First-principles data

| compound | space group | method | remark | result |
|---|---|---|---|---|
| BaAlSi2 | No. 62 | r2SCAN | - | enthalpy of formation -0.34 eV per atom |
| Cu12Mo3O16(SO4)5 | No. 6 | r2SCAN | - | average volume per atom 12.0 A^3/atom |
| Ag3Au12Al | No. 123 | r2SCAN | - | 4d-projected electron count per Ag site in the occupied bands 9.9; occupied Ag 4d band center relative to the Fermi level -4.56 eV; 5d-projected electron count per Au site in the occupied bands 9.7; occupied Au 5d band center relative to the Fermi level -4.53 eV; 3p-projected electron count per Al site in the occupied bands 2.5; occupied Al 3p band center relative to the Fermi level -4.66 eV |
| TiTa6W5 | No. 71 | r2SCAN | - | 44 component of the elastic stiffness tensor in Voigt notation 82.3 GPa; 55 component of the elastic stiffness tensor in Voigt notation 91.8 GPa; 66 component of the elastic stiffness tensor in Voigt notation 81.4 GPa |
| BiAlSeCl4 | I-4 | r2SCAN+rVV10 | - | ratio of bulk to shear moduli (K/G) 2.29; longitudinal wave velocity 2.75 km/s; speed of sound (transverse waves) 1.44 km/s; average sound velocity 1.61 km/s; Debye temperature θ_D 158 K; minimum lattice thermal conductivity 0.34 W m⁻¹ K⁻¹ |
| C3H5BrN2O | No. 14 | r2SCAN+rVV10 | - | 2p-projected electron count per N site in the occupied bands 3.2; occupied N 2p band center relative to the valence band maximum -6.84 eV; 4p-projected electron count per Br site in the occupied bands 5.7; occupied Br 4p band center relative to the valence band maximum -0.47 eV |
| ScRhSi | Pnma | r2SCAN | - | λ at the reflectance dip 610 nm; R at the reflectance dip 46 % |
| FeVTe3 | No. 11 | r2SCAN+rVV10 | - | enthalpy of formation -0.30 eV per atom |
| C2H3CuN4S | No. 14 | r2SCAN+rVV10 | - | compression modulus 29 GPa |
| ErTaO4 | No. 15 | r2SCAN | 4f levels left out | energy above hull (E_hull) 0.0 meV per atom; density 9.54 g/cm³; SOC-corrected formation energy -3.577 eV per atom |
| ScTe2 | No. 12 | r2SCAN+rVV10 | - | average net Bader charge per Sc atom 1.62 e; average net Bader charge per Te atom -0.81 e |
| K4CeDy3S8 | No. 166 | r2SCAN+rVV10 | - | average electron effective mass 0.66 mₑ |
| Li3AmTe3 | R-3 | r2SCAN+rVV10 | - | enthalpy of formation -1.21 eV per atom |
| CdInSnS4 | No. 74 | r2SCAN | - | first-neighbor distance r(Cd–S) 2.53 Å; first-neighbor distance r(In–S) 2.63 Å; first-neighbor distance r(Sn–S) 2.69 Å |
| Ca3Pt7Ga2 | R-3m | r2SCAN | - | average volume per atom 18.3 A^3/atom |
| TiPdB | No. 63 | r2SCAN | - | size of the Pd NMR quadrupolar coupling C_Q 153 MHz; highest NQR transition frequency for Pd 45.8 MHz; electric field gradient V_zz at B -0.35 ×10²¹ V/m²; EFG asymmetry (B) 0.11; size of the B NMR quadrupolar coupling C_Q 0.340 MHz; highest NQR transition frequency for B 0.170 MHz |
| CeYS2F2 | No. 99 | r2SCAN | - | absorptive part of the interband relative permittivity at 0.5 eV 1.1; absorptive part of the interband relative permittivity at 0.75 eV 0.56; absorptive part of the interband relative permittivity at 1 eV 0.48; absorptive part of the interband relative permittivity at 1.25 eV 0.28; absorptive part of the interband relative permittivity at 1.5 eV 0.19; absorptive part of the interband relative permittivity at 2 eV 0.18 |
| GaNb2Te4 | No. 12 | r2SCAN+rVV10 | - | electric field gradient V_zz at Ga 1.92 ×10²¹ V/m²; EFG asymmetry (Ga) 0.26; size of the Ga NMR quadrupolar coupling C_Q 7.95 MHz; highest NQR transition frequency for Ga 4.02 MHz; electric field gradient V_zz at Nb 3.60 ×10²¹ V/m²; EFG asymmetry (Nb) 0.67 |
| MnPaSe3 | No. 63 | r2SCAN | - | enthalpy of formation -1.36 eV per atom |
| CoPd5Se | No. 123 | r2SCAN | - | density of states at the Fermi level 0.38 per eV per atom |
| C15 LaRu2 | Fd-3m | r2SCAN | - | reflectance at 450 nm 57 %; reflectance at 550 nm 66 %; reflectance at 633 nm 71 %; reflectance at 650 nm 71 % |
| Sr2MgIrGa2 | No. 72 | r2SCAN | - | width of the hyperbolic region 0.00 eV; mean imaginary part of the interband dielectric function from 800 to 2500 nm 27 |
| Sr6Cu(CN2)2N3 | P21/c | r2SCAN | - | G-modulus 28.7 GPa; elastic modulus (E) 74.7 GPa; Poisson ratio 0.30; density 4.24 g/cm³; bulk modulus −V(∂P/∂V) 62.6 GPa; Ranganathan–Ostoja-Starzewski anisotropy index 0.33 |
| LiH3As2O7 | No. 12 | HSE06 | - | calculated direct gap E_g^dir 5.85 eV; calculated electronic band gap E_g with SOC included 5.72 eV |